Computed values

a free-standing (111) film of 10 cation layers cut from polar orthorhombic (Pca21) HfO2, polar axis c, with 1 × (F⁻ added on the positive face and O replaced by F on the negative face) per 45 Å² cell
functional: r²SCAN+rVV10
remark: not checked against measurements
average bond length in cation layer 1 from the positive polar surface: 2.111 angstrom
average bond length in cation layer 2 from the positive polar surface: 2.130 angstrom
average bond length in cation layer 3 from the positive polar surface: 2.132 angstrom
average bond length in cation layer 4 from the positive polar surface: 2.131 angstrom
average bond length in cation layer 5 from the positive polar surface: 2.131 angstrom
average bond length in cation layer 6 from the positive polar surface: 2.131 angstrom